Calculated properties

| compound | space group | case | theory | remark | result |
|---|---|---|---|---|---|
| LaCu2In2 (100) surface | #12 | - | GGA-PBEsol | - | E_surf 1.06 J m⁻² |
| CuV2O6 | P-1 | - | r2SCAN+U | the magnetic order is undecided | min(E_non-FM) − EFM -0.4 meV per magnetic atom |
| 2H-CuScO2 | #194 | gap: HSE06, wavelength: 589, thickness: 500 | r2SCAN with independent particles and HSE06's gap | - | spread of the absorption onset energy E_onset between polarisations 0.18 eV; α(589 nm) 0.00 per μm; maximum theoretical power conversion efficiency (PCE) of a solar absorber layer 500 nm thick 0.4 %; independent-particle electronic dielectric constant 4.82; Abbe number (νd) 14.9 |
| ordered Cd0.8Zn0.2Se | #160 | - | r²SCAN | - | lattice thermal conductivity along the a axis at 300 K from the Boltzmann transport equation with r2SCAN 4.41 W/m-K; b-axis lattice thermal conductivity at 300 K from the Boltzmann transport equation with r2SCAN 4.41 W/m-K; c-axis κ_lat at 300 K from first-principles Boltzmann transport (r²SCAN) 4.42 W/m-K; Λ at κ_cum/κL = 0.5 (r2SCAN phonon BTE, 300 K) 97.3 nm; r2SCAN-BTE orientationally averaged lattice thermal conductivity at 300 K in the isotopically pure limit 4.49 W/m-K; fractional four-phonon contribution to the inverse lifetime of heat-carrying phonons at 300 K from Boltzmann transport theory at the r2SCAN level 27.1 % |